Simulation summary

Crystal & Symmetry & Functional & Result & measured \\
\hline
SnNH & P213, no. 198 & vdW-DF3-opt2 & mass density 5.40 g cm⁻³; formation energy ΔEcp relative to the most competing phases 71 meV atom⁻¹ & - \\
barium metatantalate (BaTa2O6) & P-31m, no. 162 & DFT (r2SCAN) & mass density 7.02 g cm⁻³; crystal binding energy relative to isolated atoms 7.15 eV atom⁻¹ & BaTa2O6 (hexagonal, P6/mmm): density = 7.65 g/cm³ (experimental density) \\
elpasolite-type Rb2NaAlF6 & - & DFT (r2SCAN) & mass density 3.93 g cm⁻³; crystal binding energy relative to isolated atoms 4.60 eV atom⁻¹ & - \\
manganese nickel germanide MnNi4Ge & C2/m, no. 12 & r²SCAN+rVV10 & formation energy per atom -0.20 eV atom⁻¹ & - \\